Simulation summary

Formula  Symmetry  Theory  E_f [eV per atom]
Th4Ge3  I-43d  r2SCAN  -0.76
NdNbO4  P21/c  r2SCAN  -3.36
BaSmCuFeO5  P4mm  r2SCAN  -2.42
NiAs-type titanium monotelluride  -  r2SCAN+rVV10  -0.71
GaAsBr  R-3m  r2SCAN+rVV10  -0.56
LaSbPo  P2_1/m  r2SCAN+rVV10  -1.31
ZnNbOCl4  Cm  r2SCAN+rVV10  -1.81
Li2LaSe2I  P-3m1  r2SCAN  -1.77
Ta4FeP  P4/mcc  r2SCAN  -0.38
cubic double perovskite Sr2CdWO6  Fm-3m  r2SCAN  -2.56
Ti5Se4  I4/m  r2SCAN  -1.18
NaTeOF5 (sodium teflate)  P1  r2SCAN  -2.19